diamond cubic Si (Fd-3m), Cd on Si's site, in its lowest form at each charge
functional: DD-r2SCAN
lowest principal value of the elastic dipole (positive if it expands the crystal) (charge -1, Fermi level at the valence band top): 0.8 eV
middle principal value of the elastic dipole (positive if it expands the crystal) (charge -1, Fermi level at the valence band top): 8.6 eV
highest principal value of the elastic dipole (positive if it expands the crystal) (charge -1, Fermi level at the valence band top): 8.6 eV

beta-Ga2O3 (C2/m), Sb interstitial (Sb_i), ground-state configuration along the migration path
functional: r²SCAN
remark: a rival form or path lies close; not checked against measurements
lowest principal value of the elastic dipole (positive if it expands the crystal) (charge +3, Fermi level at the valence band top): 15.9 eV
middle principal value of the elastic dipole (positive if it expands the crystal) (charge +3, Fermi level at the valence band top): 20.3 eV
highest principal value of the elastic dipole (positive if it expands the crystal) (charge +3, Fermi level at the valence band top): 37.6 eV

4H-CSi, complex formed by P replacing C and B replacing C (PC–BC), most stable geometry for each charge state
functional: r²SCAN
remark: not checked against measurements
lowest principal value of the elastic dipole (positive if it expands the crystal) (charge 0): 23.0 eV
middle principal value of the elastic dipole (positive if it expands the crystal) (charge 0): 24.3 eV
highest principal value of the elastic dipole (positive if it expands the crystal) (charge 0): 24.4 eV

AlN, Re replacing Al (ReAl), most stable geometry for each charge state
functional: DD-r2SCAN
remark: not checked against measurements
lowest principal value of the elastic dipole (positive if it expands the crystal) (charge +2, Fermi level at the valence band top): 2.4 eV
middle principal value of the elastic dipole (positive if it expands the crystal) (charge +2, Fermi level at the valence band top): 2.4 eV
highest principal value of the elastic dipole (positive if it expands the crystal) (charge +2, Fermi level at the valence band top): 14.4 eV

monoclinic HfO2 (P21/c), interstitial Cu, in its lowest form at each charge
functional: DD-r2SCAN
remark: not checked against measurements
lowest principal value of the elastic dipole (positive if it expands the crystal) (charge -1, Fermi level at the valence band top): 7.5 eV
middle principal value of the elastic dipole (positive if it expands the crystal) (charge -1, Fermi level at the valence band top): 12.8 eV
highest principal value of the elastic dipole (positive if it expands the crystal) (charge -1, Fermi level at the valence band top): 21.2 eV

α-quartz O2Si (P3221), Cu replacing Si (CuSi), most stable geometry for each charge state
functional: r²SCAN
remark: the supercell may bias an open shell's anisotropy; not checked against measurements
lowest principal value of the elastic dipole (positive if it expands the crystal) (charge -2, Fermi level at the valence band top): 0.5 eV
middle principal value of the elastic dipole (positive if it expands the crystal) (charge -2, Fermi level at the valence band top): 1.3 eV
highest principal value of the elastic dipole (positive if it expands the crystal) (charge -2, Fermi level at the valence band top): 6.6 eV

GaN, P replacing N (PN), most stable geometry for each charge state
functional: DD-r2SCAN
remark: not checked against measurements
lowest principal value of the elastic dipole (positive if it expands the crystal) (charge 0): 18.3 eV
middle principal value of the elastic dipole (positive if it expands the crystal) (charge 0): 18.3 eV
highest principal value of the elastic dipole (positive if it expands the crystal) (charge 0): 19.4 eV

MgO, Au replacing Mg (AuMg), most stable geometry for each charge state
functional: r²SCAN
remark: the supercell may bias an open shell's anisotropy; not checked against measurements
lowest principal value of the elastic dipole (positive if it expands the crystal) (charge 0): 7.6 eV
middle principal value of the elastic dipole (positive if it expands the crystal) (charge 0): 7.6 eV
highest principal value of the elastic dipole (positive if it expands the crystal) (charge 0): 17.4 eV

hexagonal La2O3 (P-3m1), vacancy of La next to a vacancy of O, in its lowest form at each charge
functional: HSE
remark: the supercell may bias an open shell's anisotropy; not checked against measurements
lowest principal value of the elastic dipole (positive if it expands the crystal) (charge -2, Fermi level at the valence band top): 5.6 eV
middle principal value of the elastic dipole (positive if it expands the crystal) (charge -2, Fermi level at the valence band top): 7.5 eV
highest principal value of the elastic dipole (positive if it expands the crystal) (charge -2, Fermi level at the valence band top): 9.3 eV

β-N4Si3, complex formed by a H interstitial and C replacing Si (H_i–C_Si), most stable geometry for each charge state
functional: HSE
remark: not checked against measurements
lowest principal value of the elastic dipole (positive if it expands the crystal) (charge -3, Fermi level at the valence band top): -4.4 eV
middle principal value of the elastic dipole (positive if it expands the crystal) (charge -3, Fermi level at the valence band top): 9.9 eV
highest principal value of the elastic dipole (positive if it expands the crystal) (charge -3, Fermi level at the valence band top): 19.8 eV

GaInO4Zn (P2/m), complex formed by an O monovacancy and Si replacing Ga (VO–SiGa), cation-ordered structure, lowest-energy configuration for each charge state
functional: HSE
remark: not checked against measurements
lowest principal value of the elastic dipole (positive if it expands the crystal) (charge +1, Fermi level at the valence band top): -15.6 eV
middle principal value of the elastic dipole (positive if it expands the crystal) (charge +1, Fermi level at the valence band top): -12.3 eV
highest principal value of the elastic dipole (positive if it expands the crystal) (charge +1, Fermi level at the valence band top): -2.2 eV

ordered Hf0.5Zr0.5O2 (Pc), complex formed by a native O interstitial and W replacing Hf (O_i–W_Hf), atomically ordered alloy, global-minimum geometry for each charge state q
functional: DD-r2SCAN
remark: not checked against measurements
lowest principal value of the elastic dipole (positive if it expands the crystal) (charge 0): 1.3 eV
middle principal value of the elastic dipole (positive if it expands the crystal) (charge 0): 8.2 eV
highest principal value of the elastic dipole (positive if it expands the crystal) (charge 0): 10.2 eV